{"formula": "Y3NiAl3Ge2", "sg": "P-62m", "case": "(10-10) surface, 17.9 Å film", "xc": "r2SCAN+rVV10", "D(E) averaged from about 0.2 eV below to about 0.2 eV above EF [states/eV per atom]": 0.413}
{"formula": "(100)-oriented intermetallic VIr5 surface", "sg": "Cmmm, #65", "case": "3.8 Å film", "xc": "PBEsol", "D(E) averaged from about 0.2 eV below to about 0.2 eV above EF [states/eV per atom]": 1.574}
{"formula": "LaIr4Ge6", "sg": "I-42m", "case": "(001) surface, 13.4 Å film", "xc": "optB88-vdW", "D(E) averaged from about 0.2 eV below to about 0.2 eV above EF [states/eV per atom]": 0.494}
{"formula": "intermetallic Ta2NbRu2Cu", "case": "(110)-oriented slab, about 8 Å thick, with Ir for the outermost Ru", "xc": "r²SCAN", "D(E) averaged from about 0.2 eV below to about 0.2 eV above EF [states/eV per atom]": 0.692}
{"formula": "(110)-oriented intermetallic BaCaZn surface", "sg": "P4/nmm, #129", "case": "8.1 Å film", "xc": "BEEF-vdW", "D(E) averaged from about 0.2 eV below to about 0.2 eV above EF [states/eV per atom]": 1.072}
{"formula": "intermetallic ScPt2In", "case": "(110)-oriented slab, about 9 Å thick, with Mg for the outermost In", "xc": "r²SCAN", "remark": "doubtful", "D(E) averaged from about 0.2 eV below to about 0.2 eV above EF [states/eV per atom]": 0.536}
{"formula": "(110)-oriented Zr8N2O3 surface", "sg": "C2/m, #12", "case": "11.0 Å film", "xc": "r²SCAN", "D(E) averaged from about 0.2 eV below to about 0.2 eV above EF [states/eV per atom]": 0.632}
{"formula": "intermetallic MgRhZn", "sg": "I4/mmm, #139", "xc": "r²SCAN", "D(E) averaged from about 0.2 eV below to about 0.2 eV above EF [states/eV per atom]": 0.416}
{"formula": "intermetallic TiAgZnIn", "sg": "P4mm, #99", "xc": "HSEsol", "D(E) averaged from about 0.2 eV below to about 0.2 eV above EF [states/eV per atom]": 0.407, "⟨vF⟩ [10⁵ m/s]": 5.106}
{"formula": "(101)-oriented intermetallic RuRh4Al5 surface", "sg": "P4/mmm, #123", "case": "8.7 Å film", "xc": "r2SCAN+SOC", "D(E) averaged from about 0.2 eV below to about 0.2 eV above EF [states/eV per atom]": 0.446}
{"formula": "hafnium tungsten silicide (HfWSi)", "case": "(100)-oriented slab, about 10 Å thick", "xc": "LDA", "D(E) averaged from about 0.2 eV below to about 0.2 eV above EF [states/eV per atom]": 0.594}
{"formula": "intermetallic MgIr4", "case": "(110)-oriented slab, about 13 Å thick ({210} on the underlying cubic axes), with Cu for the outermost Ir", "xc": "optB88-vdW", "D(E) averaged from about 0.2 eV below to about 0.2 eV above EF [states/eV per atom]": 0.831}
{"formula": "Co2PtNi3Al6", "case": "(100) film, about 12 Å thick ({102} on the underlying tetragonal axes), with Cu for the outermost Co", "xc": "PBEsol", "D(E) averaged from about 0.2 eV below to about 0.2 eV above EF [states/eV per atom]": 0.424, "degree of spin polarisation around EF [%]": 0.80, "maximum site-projected spin moment [μ_B]": 0.323}
{"formula": "NbPt", "case": "(100) film, about 9 Å thick", "xc": "HSE06", "D(E) averaged from about 0.2 eV below to about 0.2 eV above EF [states/eV per atom]": 0.773}
{"formula": "(100)-oriented intermetallic In6GaSn2 surface", "sg": "C2/m, #12", "case": "18.6 Å film", "xc": "PBEsol", "remark": "doubtful", "D(E) averaged from about 0.2 eV below to about 0.2 eV above EF [states/eV per atom]": 0.473}
{"formula": "Sr6RhGa2", "sg": "P-62m", "case": "(10-10) surface, 7.6 Å film", "xc": "PBEsol", "D(E) averaged from about 0.2 eV below to about 0.2 eV above EF [states/eV per atom]": 0.859}